Calculated properties

Task: estimate the MACE-MPA-0+D3(BJ) (machine-learned potential) result for a neutral Se-on-Sn antisite (next to 4 S and 2 Se) in Sn2SeS3 [#164] (36-atom cell, μ_i = μ_i(pure element)).
Answer: formation energy E_f 2.03 eV

Q: What does PET-MAD-S 1.6 (machine-learned potential) give for a neutral K vacancy in KZnLaH6 [#156] (54-atom cell, μ_i = μ_i(pure element))?
A: The formation energy E_f is 1.55 eV.

Q: What does DFT-PBEsol give for a neutral Zr vacancy in ZrO2 [P42/nmc] (48-atom cell, Zr-rich)?
A: The formation energy E_f is 16.61 eV.

Task: estimate the rev-vdW-DF2 result for a neutral Te-on-Sb antisite in GeBiSbTe4 [R3m] (28-atom cell, from the pure elements).
Answer: formation energy E_f 0.89 eV

Task: estimate the DFT (r2SCAN) result for a neutral In-on-Al antisite (4-fold site) in InAlO3 [#1] (30-atom cell, μ_i = μ_i(pure element)).
Answer: formation energy E_f 3.76 eV

Task: estimate the DFT (r2SCAN) result for a neutral Te-on-Hg antisite (next to 3 Se and 1 Te) in Cd2Hg2SeTe3 [#160] (32-atom cell, μ_i = μ_i(pure element)).
Answer: formation energy E_f 1.66 eV

Task: estimate the PET-MAD-S 1.6 (machine-learned potential) result for a neutral N vacancy (next to 3 Al and 3 Sc) in Sc3Al2N5 [#12] (30-atom cell, μ_i = μ_i(pure element)).
Answer: formation energy E_f 4.34 eV

Q: What does DFT-PBE give for a neutral Al vacancy (site 1 of 3) in Ga4Al3As7 [Cm] (42-atom cell, from the pure elements) (remark: doubtful: it includes the strain energy of another functional's geometry)?
A: The formation energy E_f is 3.54 eV.

Q: What does PET-OMAD-S (machine-learned potential) give for a neutral Mo vacancy in WMoP2As2 [Cm] (36-atom cell, from the pure elements)?
A: The formation energy E_f is 2.47 eV.

Q: What does PBE+D3(BJ) give for a neutral Hf vacancy (site 2 of 2) in Hf3ZrSe8 [#12] (24-atom cell, μ_i = μ_i(pure element))?
A: The formation energy E_f is 7.10 eV.

Q: What does DFT-PBE give for a neutral Zr vacancy (site 1 of 2) in HfZr2TiN4 [#25] (32-atom cell, μ_i = μ_i(pure element))?
A: The formation energy E_f is 4.53 eV.

Q: What does DFT-PBEsol give for a neutral N vacancy (site 2 of 4) in Ge3Sn3N8 [#5] (28-atom cell, μ_i = μ_i(pure element))?
A: The formation energy E_f is 1.30 eV.

Q: What does DFT (r2SCAN) give for a neutral Se vacancy in 2H-WSSe (24-atom cell, μ_i = μ_i(pure element)) (remark: doubtful: it includes the strain energy of another functional's geometry)?
A: The formation energy E_f is 2.90 eV.

Task: estimate the PET-MAD-S 1.6 (machine-learned potential) result for a neutral S vacancy (site 4 of 4) in TaW3S8 [Pmm2] (24-atom cell, from the pure elements) (remark: doubtful: it includes the strain energy of another functional's geometry).
Answer: formation energy E_f 3.61 eV

Q: What does DFT-PBE give for a neutral As-on-Ga antisite (site 2 of 2) in In2Ga2AlAs5 [#160] (40-atom cell, μ_i = μ_i(pure element)) (remark: doubtful)?
A: The formation energy E_f is 1.59 eV.

Q: What does SevenNet-0 (machine-learned potential) give for a neutral H vacancy in a sheet of Si3H (32-atom supercell, H-rich conditions)?
A: The formation energy E_f is 0.62 eV.